Q: What does PBEsol give for polar orthorhombic (Pca21) ZrO2 with Gd on 3.12% of the cation sites and Nb on 3.12% of the cation sites (stress-free, one quasi-random Zr30GdNbO64 cell) (remark: not checked against measurements)?
A: The Hill-averaged bulk modulus is 202 GPa and the G_VRH is 101 GPa.